Simulation summary

Q: What does r2SCAN+rVV10 give for rutile TiO2 ((111) film strained 50% of the way to the lattice of RhO2, space group C2/m) (remark: not checked against measurements; its symmetry isn't settled)?
A: The mean bond length of Ti is 1.949 Å, the shortest bond of Ti is 1.907 Å, the effective coordination number of Ti is 6, the largest displacement of Ti from its ideal site is 0.08 Å and the largest displacement of O from its ideal site is 0.01 Å.

Task: estimate the ωB97M-V//ωB97X-D3(BJ) result for the reaction GeOCl2(g) + e⁻ → GeOCl⁺(g) + Cl(g) + 2e⁻ (remark: not checked against measurements).
Answer: thermochemical threshold energy at 0 K 12.80 eV

Task: estimate the PBEsol on HSE06 geometries result for interstitial F next to interstitial F in alpha-quartz SiO2 (space group P3221) (charge -1, spin 1/2, about C1 symmetry, nucleus: O with 2 Si at 1.66 to 1.85 Å, with the most spin) (remark: this charge is never the stable one; HSE06, which gave the structure, may spread the hole too far; the sign means little, as η is near 1).
Answer: quadrupole coupling eQVzz/h of ¹⁷O -5.53 MHz

Q: What does r2SCAN on HSE06 geometries give for the Al-vacancy pair (AlZn–VIn) in monoclinic indium gallium zinc oxide InGaZnO4 (space group P2/m, no. 10) (Ga and Zn ordered in rows, charge -1, spin 1/2, on the In site with 6 O at a mean 2.19 Å, about Cs symmetry, nucleus: Al with 4 O at 1.75 to 1.84 Å, part of the defect, 5.74 Å from the atom with the most spin) (remark: the isotropic part lacks core polarization)?
A: The isotropic ²⁷Al hyperfine coupling a is -0.02 MHz and the axial ²⁷Al hyperfine coupling b (A∥ = a + 2b) is 0.09 MHz.